| compound | space group | case | theory | calculated smallest direct gap [eV] |
|---|---|---|---|---|
| ordered Hf0.5Ti0.5O2 | C2/m, no. 12 | (100) facet, d_slab = 15.1 Å | DFT-PBEsol | 2.463 |